First-principles data

formula & space group & system & functional & result \\
\hline
Al$_2$In$_3$Sc$_3$N$_8$ & #10 & -1% axial strain in the [010] direction & PBEsol & strain energy 1.154 meV/atom; longitudinal stress in uniaxial tension (+) or compression (−) -3.402 GPa \\
InSrCsBr$_6$ & #149 & cell parameters taken from CsSrInCl$_6$ & LC-ωPBE+SOC & calculated E$_{gap}$ 9.2 eV \\
MgSr$_3$O & #221 & - & r2SCAN & mass density 3.369 g/cm³; average nearest-neighbor distance 2.873 Å; lattice parameter along the a axis 5.306 Å; mean bond length between the Sr site and its 2 nearest neighbours 2.653 Å \\
Ba6SnS8 & Fm-3m & - & PBEsol & c$_{44}$ 16.83 GPa; polycrystalline Poisson's ratio ν (Hill average) 0.276; longitudinal wave velocity of the polycrystalline aggregate 4.233 km/s; S-wave velocity of the polycrystalline material 2.353 km/s; θ$_D$^el 244.8 K \\